DFT results

crystal  symmetry  theory  bulk modulus B_0 [GPa]
Rh2 Te1  Pnma, no. 62  PBE  153